Simulation summary

HfVBr6 in P-31m by revTPSS (remark: doubtful: it includes the strain energy of another functional's geometry) => formation enthalpy -1.33 eV atom⁻¹
CsBrCl2 in R-3m by r2SCAN meta-GGA => ε(0) 7.4
AgGaGeSe4 in I-4 by DFT (PBEsol) => compression modulus 36 GPa
CaSO4 in Pmn2_1 by DFT (PBEsol) => min. optical phonon freq. at Γ (imag. as negative) 89.35 1/cm